DFT results

## Pt3Ni4 in R3
r2SCAN results
heat of formation: -0.07 eV atom⁻¹

## AuCuPt2Mn4 in C222
HSE06 results
density of states within about 0.2 eV of the Fermi energy: 0.304 states/eV per atom
near-E_F spin polarization: 1.01 %
maximum local spin moment: 4.452 μ_B

## Ca7Sb3O2 in I4/mmm, lattice parameters set to Ca7Bi3O2 values
r2SCAN results
average nearest-neighbor distance: 2.712 Å
average distance from the Sb site to its first coordination shell: 3.371 Å

## FeMnPt3Ni in P4mm, at 2 GPa
MGGAC results
remark: not the ground state
magnetization M: 1.58 μ_B/atom